[r²SCAN] trigonal Mn₆N (P3̄1m), -0.8% biaxial strain parallel to (0001) (remark: without LO-TO splitting): highest optical phonon frequency at Γ = 674 cm^-1
[r²SCAN] tetragonal Ba₂BeN₂ (I4/mmm), under uniaxial strain of -0.75% in the [100] direction (remark: without LO-TO splitting): highest optical phonon frequency at Γ = 1195 cm^-1
[PET-MAD-S 1.6 (machine-learned potential)] tetragonal AsTe₃ (P4/mmm) (remark: without LO-TO splitting): highest optical phonon frequency at Γ = 158 cm^-1
[r²SCAN] tetragonal BaPt₂Cd₂ (I4/mmm), pressurized to 3 GPa (remark: without LO-TO splitting): highest optical phonon frequency at Γ = 155 cm^-1